With PET-OMat-S+D3(BJ) (machine-learned potential), we obtain for solid hydrogen peroxide (HO) (P41212) (+1.6% biaxial strain in the (110) plane) a lowest zone-center optical phonon frequency (negative if imaginary) of 85.10 cm-1. With LAK, we obtain for PbS2Se2Sn2Zn (P2/m, monoclinic) a formation energy from the elements of -0.43 eV atom⁻¹. With TASK, we obtain for InKMo2O8 (P-3m1, trigonal) a calculated bandgap energy of 5.25 eV. With WC, we obtain for GeHf2 (I4/mcm, tetragonal) (+3% uniaxial strain along [100]) (remark: doubtful) a density of states N(E) averaged over approximately EF ± 0.2 eV of 0.376 states/eV per atom. Calculations on ordered Mg0.5Hg0.5Te (Pmn21, orthorhombic) with GGA-PBEsol yield a reciprocal of the direction-averaged inverse hole effective mass of 0.077 m_e, a shear modulus (VRH average) of 13.00 GPa, an isotropic Young's modulus in the Voigt–Reuss–Hill (VRH) scheme of 34.84 GPa, a Poisson's ratio νH in the Hill approximation of 0.340 and a vL (polycrystal) of 2.897 km s⁻¹. Calculations on Bi4Br3ISe4 (Cm, monoclinic) with rVV10 yield a formation energy from the elements of -0.66 eV atom⁻¹. With r²SCAN, we obtain for Al2GaNP2 (P3m1, trigonal) (+1% biaxial strain in the (0001) plane) a volume of 17.2 A^3/atom. Calculations on AlGa2In2N5 (R3m, rhombohedral) with GFN1-xTB (tight binding) yield a volume of 14.4 A^3/atom.